Relaxed structures from a DFT study of these cases:
- an O vacancy with added 2 F near the interface of Si4O5N2 on Si(001)
- an O vacancy near the interface of Si4O5N2 on Si(001)

They can include metastable forms and reference structures, such as a clean host or a free molecule. Learned potentials proposed many of the starting structures, and made any amorphous part.

A periodic cell (F2H6N22O53Si154), relaxed in r2SCAN:
237
Lattice="11.5491 0 0 0 11.5491 0 -0.5436 -0.5228 28.8671" pbc="T T T"
O 11.074 7.312 0.184
Si 5.342 7.157 0.326
O 0.349 11.371 0.335
O 3.22 11.404 0.273
Si 10.255 11.436 0.528
Si 9.327 3.852 0.559
Si 4.86 11.303 0.573
Si 2.224 3.64 0.657
Si 5.216 3.415 0.832
F 6.747 7.907 0.942
Si 9.612 7.473 1.007
Si 1.803 11.443 1.131
Si 2.518 7.79 1.227
O 4.278 8.022 1.506
Si 9.539 1.804 1.824
Si 5.618 5.418 1.981
Si 1.913 5.628 2.013
Si 9.45 9.588 1.962
Si 5.465 1.518 2.091
Si 5.121 9.518 2.141
Si 1.819 1.912 2.238
Si 9.452 5.529 2.216
Si 1.705 9.557 2.469
Si 7.357 9.488 3.244
Si 7.554 1.681 3.253
Si 11.334 1.887 3.418
Si 7.468 5.535 3.44
Si 11.482 5.598 3.409
Si 3.767 5.568 3.474
Si 11.213 9.494 3.544
Si 3.692 1.742 3.615
Si 3.56 9.576 3.842
Si 7.519 3.595 4.75
Si 7.47 7.551 4.698
Si 7.479 11.362 4.711
Si 11.316 -0.071 4.799
Si 11.336 7.515 4.814
Si 3.724 3.702 4.899
Si 11.396 3.735 4.851
Si 3.675 7.486 4.897
Si 3.627 -0.055 5.076
Si 9.383 7.523 6.131
Si 9.388 11.406 6.137
Si 1.762 3.69 6.224
Si 5.653 3.664 6.217
Si 9.429 3.688 6.163
Si 1.71 7.524 6.199
Si 5.624 7.54 6.193
Si 5.643 11.42 6.224
Si 1.636 -0.105 6.256
Si 9.423 1.76 7.541
Si 9.397 5.619 7.537
Si 1.699 9.477 7.533
Si 9.425 9.47 7.498
Si 1.712 1.789 7.61
Si 5.623 1.762 7.596
Si 1.724 5.62 7.585
Si 5.632 5.614 7.56
Si 5.606 9.473 7.551
Si 3.67 1.747 8.918
Si 7.528 1.76 8.946
Si 11.339 1.76 8.938
Si 3.68 5.626 8.92
Si 11.331 5.62 8.926
Si 3.638 9.49 8.871
Si 7.526 9.486 8.909
Si 11.341 9.48 8.894
Si 7.518 5.626 8.954
Si -0.184 -0.17 10.307
Si 3.651 -0.173 10.284
Si 7.517 -0.162 10.319
Si 3.67 3.669 10.262
Si 7.509 3.679 10.281
Si 11.346 3.678 10.284
Si -0.188 7.581 10.267
Si 3.648 7.591 10.255
Si 7.52 7.581 10.282
Si 1.749 3.647 11.628
Si 9.422 3.64 11.623
Si 5.583 3.682 11.632
Si 9.452 7.604 11.629
Si 5.571 7.657 11.611
Si 1.754 -0.177 11.685
Si 5.557 -0.163 11.663
Si 9.448 -0.159 11.682
Si 1.733 7.555 11.652
Si 9.47 5.612 12.845
Si 5.526 5.693 12.85
Si 5.553 1.755 13.02
Si 1.741 5.579 12.957
Si 1.734 1.749 13.059
Si 9.433 1.755 13.059
Si 1.794 9.457 13.08
Si 5.607 9.521 13.113
Si 9.44 9.492 13.077
Si 7.505 5.772 14.047
Si -0.224 5.435 14.251
Si 3.681 5.668 14.308
Si -0.194 1.704 14.445
Si 7.471 1.721 14.387
Si 3.663 1.809 14.439
Si -0.161 9.417 14.402
Si 3.704 9.456 14.53
Si 7.548 9.621 14.519
Si 7.322 3.856 15.291
Si -0.133 7.36 15.531
Si 7.522 7.546 15.597
Si -0.191 -0.241 15.816
Si 3.729 -0.103 15.821
Si -0.271 3.61 15.839
Si 3.604 3.805 15.751
Si 3.725 7.469 15.875
Si 7.615 -0.018 16.064
Si 9.061 3.856 16.754
Si 5.617 4.44 16.807
Si 9.481 7.082 16.783
Si 1.676 6.877 16.932
Si 1.742 0.171 17.031
H 1.724 1.67 17.043
Si 5.773 6.795 16.955
Si 1.695 4.369 17.07
Si 5.575 -0.045 17.318
N 9.281 5.425 17.418
Si 9.675 -0.046 17.486
O 8.3 2.755 17.787
O 1.36 7.841 18.233
O 5.356 10.105 18.215
N 5.648 1.338 18.44
O 6.037 3.948 18.354
N 9.767 7.629 18.424
O 10.238 1.109 18.543
O 6.275 6.971 18.515
O 9.465 10.229 18.473
Si 6.899 2.594 18.616
O 1.974 3.708 18.556
Si 9.695 6 18.954
Si 1.841 -0.058 19.367
Si 9.382 8.931 19.434
O 11.126 5.435 19.467
N 3.556 -0.108 19.625
O 3.408 8.661 19.565
Si 4.421 9.933 19.558
Si 1.799 8.369 19.691
Si 4.537 1.315 19.804
Si 7.13 7.053 19.894
Si 10.865 1.317 20.046
N 1.043 1.483 19.958
Si 1.918 3.035 20.036
N 7.794 8.656 20.026
O 7.403 2.312 20.12
N 8.477 5.913 20.129
N 1.179 9.986 20.058
N 3.482 2.525 20.576
O 1.35 7.097 20.683
O 7.552 -0.31 20.821
Si 0.439 5.697 20.825
O 10.368 9.023 20.776
O 5.403 9.696 20.82
O 10.605 -0.008 20.929
O 10.143 2.5 20.897
H 6.138 6.825 20.945
O 1.319 4.29 20.981
Si 7.007 9.736 21.079
Si 7.047 1.179 21.249
Si -0.101 10.189 21.192
N 5.365 1.157 21.358
Si 9.011 5.638 21.735
N 10.741 5.874 22.035
H 2.894 0.535 22.099
Si 3.877 1.621 22.084
O 8.625 4.151 22.238
Si 9.257 2.669 22.27
O 8.004 1.645 22.467
O 8.103 6.688 22.568
O 7.299 9.262 22.615
O 0.558 10.363 22.677
Si 7.238 7.808 23.329
O 5.661 7.377 23.393
O 10.194 2.452 23.56
O 3.944 2.067 23.652
H 1.208 4.707 23.737
Si 10.958 6.182 23.721
O 10.804 7.768 24.077
Si 1.04 10.889 24.164
N 0.864 5.481 24.291
O 3.247 8.083 24.348
O 2.548 -0.069 24.377
H 7.032 4.431 24.488
O 9.65 5.554 24.481
O 0.085 0.559 24.614
Si 4.737 7.544 24.711
Si 3.609 1.046 24.919
Si 10.527 1.68 24.936
N 7.869 7.776 24.924
N 0.91 9.49 25.135
N 7.125 5.016 25.309
O 4.963 0.294 25.389
Si 8.418 6.134 25.361
Si 10.931 8.775 25.352
O 4.644 6.111 25.509
O 9.819 9.941 25.458
O 9.25 0.951 25.616
Si 2.22 8.494 25.561
N 5.417 8.709 25.765
Si 1.365 5.544 25.944
O -0.482 2.795 25.962
Si 7.092 8.872 26.021
N 7.303 10.59 26.032
O 3.081 1.928 26.167
O 1.815 7.069 26.217
O 2.469 4.417 26.297
Si 5.741 5.192 26.291
Si 8.926 11.049 26.258
Si 5.948 -0.052 26.648
O 10.911 7.933 26.727
O 2.991 9.35 26.68
N 5.11 3.696 26.815
Si 3.41 3.3 27.009
N 0.026 5.262 26.999
N 8.896 6.199 26.987
Si 4.51 9.117 27.16
O 6.505 1.324 27.302
Si -0.369 3.624 27.338
Si 10.513 6.53 27.441
O 7.454 8.395 27.536
O 6.269 6.01 27.688
O 9.214 -0.504 27.854
Si 6.095 2.765 27.945
N 5.081 10.592 27.868
Si 7.703 6.858 28.041
O 0.745 2.868 28.216
O 4.566 7.914 28.171
O 9.896 3.572 28.283
F 3.652 5.736 28.426
O 7.451 3.463 28.483
H 1.817 7.49 28.648
N 3.207 3.021 28.73

A periodic cell (F2H6N22O53Si154, charge +1, net moment 1 μB), relaxed in r2SCAN:
237
Lattice="11.5491 0 0 0 11.5491 0 -0.5436 -0.5228 28.8671" pbc="T T T"
O 11.122 7.37 0.222
O 0.402 11.371 0.246
Si 4.862 7.512 0.323
O 3.323 11.265 0.357
Si 10.314 11.464 0.487
Si 2.199 3.523 0.618
Si 9.345 3.869 0.568
Si 4.977 11.292 0.608
Si 5.234 3.449 0.822
Si 1.279 7.494 0.931
Si 9.521 7.505 1.091
Si 1.835 11.323 1.098
F 3.618 7.553 1.331
O 6.068 8.041 1.259
Si 9.579 1.809 1.815
Si 1.675 5.438 2.024
Si 9.589 9.634 2.004
Si 5.497 1.55 2.086
Si 5.68 9.514 2.082
Si 1.849 1.797 2.21
Si 9.387 5.517 2.247
Si 5.542 5.245 2.276
Si 1.672 9.373 2.322
Si 7.588 1.703 3.254
Si 11.37 1.841 3.414
Si 7.623 9.578 3.393
Si 3.579 5.526 3.495
Si 11.368 5.493 3.507
Si 7.461 5.556 3.545
Si 3.726 9.358 3.505
Si 3.711 1.681 3.598
Si 11.313 9.48 3.604
Si 11.356 -0.087 4.83
Si 7.534 3.576 4.795
Si 11.346 7.475 4.841
Si 7.518 7.579 4.766
Si 7.569 11.441 4.793
Si 3.669 3.633 4.9
Si 11.363 3.639 4.917
Si 3.673 7.455 4.863
Si 3.668 11.287 4.875
Si 5.624 3.642 6.203
Si 9.421 3.631 6.232
Si 1.73 7.5 6.2
Si 5.618 7.518 6.186
Si 9.418 7.499 6.188
Si 1.729 11.37 6.193
Si 5.626 11.362 6.165
Si 9.454 11.414 6.203
Si 1.747 3.634 6.26
Si 1.713 9.447 7.533
Si 5.606 9.449 7.545
Si 9.443 9.456 7.532
Si 1.751 1.707 7.592
Si 5.598 1.712 7.555
Si 9.443 1.731 7.617
Si 1.744 5.589 7.587
Si 5.638 5.588 7.554
Si 9.419 5.585 7.572
Si 3.683 1.716 8.925
Si 7.501 1.715 8.941
Si 3.694 5.603 8.925
Si 11.359 5.595 8.942
Si 3.646 9.469 8.875
Si 7.524 9.461 8.912
Si 11.364 9.462 8.911
Si -0.164 1.715 8.954
Si 7.52 5.597 8.958
Si -0.166 3.646 10.287
Si 3.683 3.645 10.264
Si 7.503 3.643 10.274
Si -0.172 7.56 10.277
Si 3.658 7.57 10.259
Si 7.522 7.555 10.284
Si -0.17 11.351 10.332
Si 3.658 11.351 10.293
Si 7.507 11.357 10.328
Si 1.77 3.63 11.642
Si 9.433 3.609 11.604
Si 5.59 3.661 11.639
Si 5.577 7.639 11.618
Si 9.459 7.584 11.627
Si 1.766 -0.197 11.703
Si 5.557 -0.186 11.678
Si 9.447 -0.18 11.685
Si 1.747 7.537 11.661
Si 9.476 5.585 12.832
Si 5.53 5.675 12.854
Si 5.557 1.738 13.027
Si 1.752 5.564 12.966
Si 1.745 1.734 13.071
Si 9.437 1.738 13.058
Si 1.804 9.438 13.091
Si 5.609 9.5 13.123
Si 9.442 9.472 13.078
Si 7.513 5.757 14.042
Si -0.222 5.422 14.248
Si 3.688 5.657 14.317
Si -0.191 1.694 14.445
Si 7.476 1.712 14.389
Si -0.158 9.403 14.402
Si 3.671 1.796 14.45
Si 3.709 9.442 14.541
Si 7.552 9.608 14.523
Si 7.324 3.847 15.294
Si -0.135 7.348 15.531
Si 7.522 7.531 15.595
Si -0.187 -0.253 15.812
Si 3.734 -0.116 15.831
Si -0.273 3.603 15.838
Si 3.606 3.795 15.758
Si 3.727 7.459 15.883
Si 7.616 -0.027 16.063
Si 9.062 3.854 16.759
Si 5.617 4.437 16.809
Si 9.478 7.076 16.784
Si 1.675 6.873 16.936
Si 1.743 0.171 17.029
H 1.725 1.671 17.03
Si 5.773 6.789 16.96
Si 1.691 4.369 17.065
Si 5.579 -0.052 17.327
N 9.276 5.422 17.43
Si 9.676 -0.044 17.473
O 8.298 2.752 17.786
O 1.362 7.839 18.238
O 5.36 10.107 18.237
N 5.65 1.338 18.44
O 6.038 3.949 18.358
N 9.755 7.636 18.424
O 10.245 1.129 18.51
O 6.271 6.972 18.522
O 9.46 10.241 18.472
Si 6.898 2.595 18.615
O 1.96 3.72 18.557
Si 9.685 6.009 18.962
Si 1.838 -0.047 19.365
Si 9.372 8.942 19.43
O 11.115 5.445 19.479
N 3.552 -0.1 19.633
O 3.401 8.671 19.584
Si 4.418 9.94 19.576
Si 1.792 8.379 19.695
Si 4.535 1.323 19.798
Si 7.122 7.068 19.9
Si 10.855 1.34 20.018
N 1.036 1.495 19.956
Si 1.913 3.046 20.033
N 7.786 8.669 20.031
O 7.405 2.321 20.12
N 8.472 5.935 20.146
N 1.169 9.998 20.054
N 3.48 2.54 20.564
O 1.339 7.111 20.694
O 7.546 -0.299 20.828
Si 0.438 5.706 20.827
O 10.356 9.038 20.775
O 5.399 9.704 20.843
O 10.567 0.01 20.881
O 10.135 2.523 20.876
O 1.32 4.302 20.986
H 6.141 6.841 20.963
Si 7.005 9.747 21.088
Si 7.042 1.191 21.247
Si -0.125 10.223 21.166
N 5.361 1.174 21.356
Si 9.008 5.654 21.744
N 10.743 5.876 22.049
H 2.893 0.564 22.101
Si 3.875 1.65 22.071
Si 9.249 2.685 22.249
O 8.62 4.17 22.25
O 8 1.66 22.465
O 8.129 6.7 22.619
O 7.321 9.279 22.628
O 0.519 10.465 22.65
Si 7.254 7.833 23.349
O 5.675 7.416 23.408
O 10.189 2.468 23.54
O 3.942 2.114 23.638
H 1.329 4.854 23.703
Si 10.959 6.193 23.725
O 10.755 7.777 24.075
Si 1.001 10.962 24.137
N 0.884 5.535 24.306
O 3.251 8.093 24.302
O 2.507 0.004 24.357
H 7.12 4.393 24.512
O 9.683 5.564 24.541
O 0.056 0.607 24.671
Si 4.729 7.55 24.708
Si 3.588 1.098 24.897
Si 10.479 1.724 24.934
N 7.848 7.795 24.972
N 0.864 9.519 25.049
N 7.155 5.023 25.303
Si 10.901 8.811 25.315
O 4.938 0.334 25.382
Si 8.426 6.155 25.374
O 9.788 9.966 25.44
O 4.644 6.106 25.479
Si 2.199 8.57 25.465
O 9.2 0.981 25.603
N 5.38 8.683 25.831
Si 1.406 5.62 25.945
O 10.948 2.871 25.966
N 7.275 10.61 26.024
O 3.072 1.994 26.145
Si 7.058 8.894 26.064
Si 8.901 -0.475 26.238
O 1.847 7.161 26.214
O 2.509 4.51 26.346
Si 5.767 5.226 26.271
O 2.946 9.598 26.455
Si 5.943 0.001 26.626
O 10.919 7.989 26.725
N 5.134 3.729 26.807
Si 3.43 3.34 27.005
N 0.061 5.312 27.004
N 8.922 6.244 27.021
Si 4.382 9.278 27.076
O 6.504 1.36 27.3
Si -0.359 3.663 27.337
Si 10.534 6.57 27.39
O 6.315 6.115 27.587
O 7.457 8.458 27.594
O 9.211 -0.492 27.835
N 5.078 10.642 27.841
Si 6.124 2.814 27.93
Si 7.694 6.9 28.023
O 0.775 2.829 28.121
O 4.031 8.124 28.138
O 7.517 3.475 28.426
O 9.99 3.708 28.398
F 3.987 5.637 28.461
H 1.364 7.172 28.487
N 3.215 3.048 28.732

A periodic cell (F2H6N22O53Si154), relaxed in r2SCAN:
237
Lattice="11.5491 0 0 0 11.5491 0 -0.5436 -0.5228 28.8671" pbc="T T T"
O 11.136 7.366 0.238
O 3.305 11.299 0.349
O 0.393 11.389 0.255
Si 4.982 7.25 0.479
Si 10.307 11.468 0.5
Si 2.188 3.521 0.623
Si 9.327 3.866 0.571
Si 4.961 11.302 0.609
Si 5.212 3.446 0.827
Si 1.374 7.522 0.926
Si 9.544 7.509 1.095
Si 1.83 11.342 1.103
F 3.607 7.673 1.322
O 6.111 8.133 1.406
Si 9.568 1.816 1.827
Si 5.522 5.45 1.968
Si 1.7 5.458 2.009
Si 9.568 9.646 2.008
Si 5.483 1.559 2.08
Si 5.653 9.572 2.09
Si 1.844 1.809 2.225
Si 9.379 5.526 2.244
Si 1.674 9.397 2.333
Si 7.569 1.732 3.253
Si 11.363 1.859 3.419
Si 3.648 5.54 3.414
Si 7.378 5.607 3.432
Si 7.598 9.645 3.398
Si 11.376 5.515 3.48
Si 3.719 9.4 3.517
Si 3.711 1.694 3.604
Si 11.303 9.502 3.594
Si 7.501 3.649 4.735
Si 7.502 7.606 4.715
Si 7.576 -0.063 4.807
Si 11.353 -0.07 4.831
Si 3.677 7.459 4.822
Si 11.341 7.492 4.825
Si 3.679 3.675 4.861
Si 11.361 3.671 4.902
Si 3.661 11.312 4.891
Si 9.455 -0.1 6.208
Si 1.757 3.666 6.23
Si 5.619 3.668 6.183
Si 9.395 3.679 6.187
Si 1.737 7.514 6.172
Si 5.615 7.539 6.157
Si 9.398 7.521 6.153
Si 1.724 11.397 6.198
Si 5.627 11.389 6.167
Si 5.598 1.743 7.545
Si 5.635 5.614 7.534
Si 1.713 9.459 7.516
Si 5.605 9.464 7.529
Si 9.437 9.474 7.513
Si 1.75 1.745 7.579
Si 9.437 1.781 7.595
Si 1.742 5.612 7.57
Si 9.412 5.616 7.55
Si 3.681 1.742 8.914
Si 7.501 1.742 8.929
Si -0.169 1.754 8.936
Si 3.693 5.623 8.91
Si 7.516 5.618 8.943
Si 11.354 5.617 8.923
Si 3.646 9.485 8.862
Si 7.522 9.477 8.9
Si 11.361 9.476 8.892
Si 3.657 7.588 10.249
Si -0.173 -0.174 10.306
Si 3.657 -0.179 10.279
Si 7.507 -0.172 10.313
Si -0.168 3.674 10.28
Si 3.682 3.668 10.256
Si 7.503 3.667 10.266
Si -0.174 7.578 10.264
Si 7.521 7.572 10.274
Si 1.769 3.65 11.634
Si 9.432 3.628 11.598
Si 5.589 3.679 11.632
Si 9.458 7.598 11.619
Si 5.577 7.653 11.609
Si 1.762 -0.178 11.686
Si 5.557 -0.169 11.665
Si 9.448 -0.163 11.67
Si 1.745 7.553 11.652
Si 9.476 5.602 12.829
Si 5.531 5.69 12.851
Si 5.557 1.752 13.02
Si 9.437 1.752 13.049
Si 1.752 5.581 12.962
Si 1.743 1.748 13.061
Si 1.801 9.455 13.08
Si 5.609 9.516 13.114
Si 9.443 9.487 13.068
Si 7.514 5.769 14.04
Si -0.222 5.435 14.246
Si 3.689 5.67 14.314
Si -0.191 1.705 14.44
Si 7.477 1.722 14.383
Si 3.67 1.807 14.443
Si -0.159 9.415 14.397
Si 3.708 9.455 14.533
Si 7.553 9.618 14.515
Si 7.327 3.857 15.291
Si -0.134 7.36 15.531
Si 7.527 7.542 15.593
Si -0.189 -0.242 15.811
Si 3.732 -0.106 15.825
Si -0.27 3.612 15.835
Si 3.607 3.805 15.754
Si 3.729 7.471 15.881
Si 7.616 -0.019 16.06
Si 9.064 3.86 16.757
Si 5.62 4.443 16.806
Si 9.481 7.083 16.787
Si 1.677 6.882 16.935
Si 1.741 0.172 17.031
H 1.723 1.671 17.042
Si 5.777 6.797 16.958
Si 1.695 4.374 17.068
Si 5.577 -0.047 17.323
N 9.28 5.428 17.428
Si 9.675 -0.043 17.478
O 8.301 2.757 17.786
O 1.363 7.845 18.24
O 5.36 10.11 18.231
N 5.647 1.342 18.439
O 6.04 3.952 18.354
N 9.76 7.636 18.429
O 10.242 1.12 18.526
O 6.279 6.975 18.519
O 9.46 10.238 18.474
Si 6.899 2.596 18.614
O 1.966 3.718 18.557
Si 9.689 6.009 18.963
Si 1.839 -0.051 19.369
Si 9.376 8.941 19.437
O 11.119 5.446 19.48
N 3.555 -0.102 19.63
O 3.405 8.67 19.579
Si 4.422 9.94 19.572
Si 1.796 8.377 19.698
Si 4.535 1.323 19.801
Si 7.126 7.064 19.901
Si 10.86 1.331 20.031
N 1.039 1.492 19.957
Si 1.915 3.044 20.036
N 7.79 8.665 20.036
O 7.405 2.314 20.117
N 8.473 5.927 20.143
N 1.175 9.995 20.065
N 3.48 2.535 20.571
O 1.344 7.107 20.693
O 7.55 -0.305 20.833
Si 0.436 5.705 20.835
O 10.361 9.037 20.779
O 5.403 9.702 20.838
O 10.588 0.006 20.908
O 10.136 2.516 20.881
O 1.316 4.298 20.985
H 6.137 6.836 20.956
Si 7.008 9.741 21.097
Si 7.044 1.186 21.249
Si -0.114 10.211 21.189
N 5.363 1.168 21.355
Si 9.008 5.652 21.747
N 10.739 5.88 22.049
H 2.892 0.549 22.097
Si 3.875 1.635 22.08
O 8.625 4.163 22.247
Si 9.254 2.679 22.258
O 8 1.658 22.465
O 8.117 6.7 22.6
O 7.317 9.27 22.633
O 0.529 10.416 22.677
O 5.675 7.405 23.421
Si 7.253 7.823 23.361
O 10.199 2.45 23.54
O 3.946 2.083 23.647
H 1.204 4.705 23.74
Si 10.957 6.183 23.734
O 10.798 7.766 24.097
Si 1.023 10.926 24.165
N 0.865 5.483 24.293
O 3.264 8.097 24.339
O 2.532 -0.039 24.365
H 7.084 4.409 24.526
O 9.663 5.561 24.524
O 0.078 0.59 24.66
Si 4.74 7.538 24.735
Si 3.61 1.059 24.912
Si 10.493 1.698 24.935
N 7.869 7.781 24.97
N 0.901 9.507 25.109
N 7.145 5.016 25.333
O 4.957 0.286 25.368
Si 8.424 6.139 25.395
Si 10.931 8.794 25.35
O 4.646 6.089 25.492
Si 2.223 8.527 25.531
O 9.814 9.95 25.458
O 9.213 0.953 25.59
N 5.402 8.661 25.846
Si 1.39 5.559 25.935
O 10.959 2.846 25.964
N 7.289 10.585 26.029
Si 7.074 8.872 26.069
O 3.097 1.939 26.165
O 1.819 7.096 26.187
Si 8.908 11.055 26.247
O 2.469 4.413 26.276
Si 5.753 5.211 26.311
Si 5.933 -0.05 26.638
O 2.972 9.427 26.625
O 10.924 7.966 26.748
N 5.12 3.707 26.818
Si 3.42 3.313 27.009
N 0.053 5.279 27.014
N 8.926 6.224 27.035
Si 4.451 9.133 27.195
O 6.486 1.327 27.291
Si -0.372 3.635 27.346
Si 10.54 6.548 27.42
O 6.319 6.06 27.642
O 7.475 8.429 27.593
O 9.211 -0.485 27.843
Si 6.099 2.772 27.941
N 5.087 10.599 27.859
Si 7.696 6.877 28.047
O 0.741 2.792 28.145
O 4.331 7.968 28.249
F 3.66 5.706 28.306
O 7.493 3.435 28.439
O 9.957 3.682 28.378
H 1.368 7.224 28.449
N 3.192 3.011 28.725

A periodic cell (F2H6N22O53Si154, charge +2), relaxed in HSE06:
237
Lattice="11.5491 0 0 0 11.5491 0 -0.5436 -0.5228 28.8671" pbc="T T T"
O 11.097 7.358 0.221
O 0.389 11.367 0.265
Si 4.859 7.557 0.387
O 3.314 11.232 0.375
Si 10.304 11.456 0.496
Si 2.183 3.513 0.621
Si 9.344 3.843 0.57
Si 4.964 11.247 0.605
Si 5.204 3.386 0.824
Si 1.238 7.499 0.929
Si 9.501 7.502 1.069
Si 1.823 11.311 1.106
F 3.551 7.602 1.291
O 6.005 7.994 1.406
Si 9.583 1.798 1.829
Si 1.639 5.435 2.013
Si 9.575 9.627 2.006
Si 5.497 1.496 2.107
Si 1.845 1.789 2.213
Si 9.379 5.509 2.23
Si 5.649 9.514 2.157
Si 1.637 9.37 2.337
Si 5.499 5.021 2.482
Si 7.595 1.69 3.259
Si 11.369 1.84 3.423
Si 7.625 9.592 3.411
Si 11.346 5.502 3.515
Si 3.512 5.581 3.511
Si 3.682 9.372 3.536
Si 3.704 1.665 3.602
Si 7.48 5.576 3.572
Si 11.285 9.485 3.619
Si 11.346 -0.082 4.841
Si 7.527 3.556 4.804
Si 11.332 7.482 4.849
Si 7.507 7.602 4.791
Si 7.568 11.446 4.817
Si 3.7 3.624 4.892
Si 11.362 3.644 4.914
Si 3.664 7.484 4.907
Si 3.65 11.293 4.904
Si 5.632 3.646 6.222
Si 9.426 3.645 6.238
Si 1.709 7.513 6.219
Si 5.615 7.525 6.211
Si 9.413 7.506 6.203
Si 1.712 11.38 6.209
Si 5.62 11.366 6.176
Si 9.452 11.424 6.219
Si 1.749 3.66 6.25
Si 1.706 9.46 7.547
Si 9.44 9.466 7.543
Si 1.758 1.726 7.587
Si 5.595 1.713 7.567
Si 9.435 1.743 7.622
Si 1.745 5.601 7.596
Si 5.637 5.595 7.569
Si 9.415 5.594 7.582
Si 5.602 9.46 7.561
Si -0.163 1.738 8.949
Si 3.679 1.726 8.931
Si 7.499 1.723 8.949
Si 3.693 5.61 8.934
Si 11.357 5.602 8.947
Si 3.641 9.477 8.884
Si 7.524 9.469 8.922
Si 11.359 9.472 8.92
Si 7.52 5.603 8.969
Si -0.168 -0.182 10.328
Si 7.508 -0.184 10.334
Si 7.502 3.65 10.28
Si -0.166 3.657 10.293
Si 3.682 3.652 10.268
Si -0.171 7.568 10.28
Si 3.657 7.578 10.264
Si 7.522 7.563 10.29
Si 3.656 11.36 10.298
Si 1.771 3.638 11.643
Si 9.433 3.616 11.605
Si 5.59 3.667 11.639
Si 5.577 7.648 11.619
Si 9.46 7.592 11.628
Si 1.765 -0.186 11.704
Si 5.557 -0.178 11.679
Si 9.451 -0.167 11.683
Si 1.746 7.545 11.663
Si 9.48 5.593 12.828
Si 5.53 5.68 12.847
Si 5.559 1.745 13.026
Si 1.754 5.572 12.965
Si 1.747 1.743 13.07
Si 9.439 1.747 13.057
Si 1.804 9.446 13.089
Si 5.611 9.507 13.123
Si 9.445 9.481 13.074
Si 7.514 5.764 14.029
Si -0.219 5.429 14.244
Si 3.693 5.662 14.309
Si -0.188 1.704 14.441
Si 7.478 1.718 14.383
Si 3.673 1.803 14.445
Si -0.156 9.41 14.398
Si 3.71 9.447 14.536
Si 7.554 9.618 14.518
Si 7.329 3.857 15.282
Si -0.129 7.354 15.526
Si 7.527 7.533 15.578
Si 3.61 3.802 15.746
Si -0.185 -0.243 15.803
Si 3.734 -0.109 15.821
Si -0.27 3.613 15.83
Si 3.737 7.459 15.871
Si 7.617 -0.018 16.056
Si 9.064 3.862 16.749
Si 5.622 4.442 16.793
Si 9.479 7.075 16.771
Si 5.784 6.792 16.949
Si 1.687 6.873 16.922
Si 1.744 0.192 17.015
H 1.724 1.693 16.992
Si 1.698 4.373 17.052
Si 5.575 -0.041 17.32
N 9.286 5.427 17.422
Si 9.679 -0.036 17.464
O 8.293 2.754 17.761
O 1.389 7.833 18.227
O 5.357 10.121 18.225
O 6.037 3.948 18.335
N 5.646 1.348 18.426
N 9.749 7.643 18.405
O 9.461 10.244 18.449
O 10.247 1.128 18.505
O 1.965 3.725 18.541
O 6.29 6.978 18.504
Si 6.898 2.598 18.597
Si 9.692 6.022 18.951
Si 1.844 -0.035 19.35
Si 9.378 8.951 19.412
O 11.119 5.466 19.475
N 3.556 -0.089 19.619
O 3.413 8.682 19.577
Si 4.422 9.954 19.565
Si 1.808 8.384 19.68
Si 4.536 1.334 19.785
N 1.042 1.503 19.938
Si 7.136 7.081 19.884
Si 10.865 1.337 20.009
Si 1.917 3.055 20.018
N 7.796 8.682 20.021
N 1.184 10.004 20.033
O 7.407 2.317 20.098
N 8.484 5.951 20.139
N 3.479 2.543 20.556
O 1.352 7.121 20.683
O 10.372 9.044 20.747
O 7.549 -0.294 20.841
Si 0.45 5.721 20.814
O 5.405 9.717 20.828
O 10.592 0.008 20.873
O 10.142 2.507 20.878
H 6.151 6.856 20.947
O 1.326 4.314 20.967
Si 7.007 9.753 21.078
Si -0.107 10.22 21.146
Si 7.04 1.2 21.232
N 5.361 1.186 21.338
Si 9.024 5.66 21.73
N 10.758 5.89 22.043
H 2.898 0.562 22.095
Si 3.876 1.65 22.056
Si 9.25 2.682 22.239
O 8.646 4.174 22.23
O 7.986 1.68 22.452
O 8.133 6.688 22.616
O 7.31 9.267 22.615
O 0.534 10.446 22.638
Si 7.246 7.821 23.324
O 5.669 7.398 23.386
O 10.169 2.455 23.545
O 3.953 2.102 23.631
H 1.357 4.868 23.69
Si 10.966 6.184 23.72
O 10.766 7.759 24.103
Si 1 10.953 24.122
N 0.882 5.509 24.312
O 3.248 8.074 24.306
O 2.498 0.01 24.36
H 7.131 4.383 24.478
O 9.688 5.552 24.524
O 0.043 0.586 24.652
Si 4.732 7.535 24.685
Si 3.585 1.101 24.887
Si 10.473 1.705 24.926
N 7.837 7.782 24.951
N 0.869 9.515 25.049
N 7.166 5 25.278
Si 8.428 6.147 25.343
Si 10.91 8.803 25.33
O 4.915 0.324 25.407
O 4.659 6.096 25.466
Si 2.194 8.55 25.462
O 9.783 9.942 25.472
O 9.206 0.963 25.617
N 5.384 8.685 25.795
Si 1.397 5.608 25.944
O 10.953 2.842 25.967
Si 7.061 8.888 26.038
N 7.271 10.606 26.032
O 3.076 2.016 26.131
Si 5.786 5.215 26.245
O 1.833 7.147 26.212
Si 8.9 11.063 26.252
O 2.523 4.539 26.398
O 2.941 9.546 26.486
Si 5.929 -0.021 26.633
O 10.936 7.987 26.744
N 5.133 3.737 26.833
Si 3.431 3.343 27.006
N 0.052 5.295 27.005
N 8.932 6.242 26.991
Si 4.397 9.242 27.053
O 6.46 1.339 27.333
Si -0.375 3.646 27.329
Si 10.536 6.564 27.378
O 6.343 6.098 27.547
O 7.451 8.448 27.57
N 5.075 10.596 27.85
O 9.196 -0.496 27.854
Si 6.114 2.806 27.935
Si 7.704 6.893 27.978
O 0.756 2.83 28.136
O 4.109 8.02 28.075
O 9.967 3.683 28.383
O 7.492 3.446 28.468
H 1.317 7.171 28.482
N 3.203 3.041 28.741
F 4.271 5.527 28.852
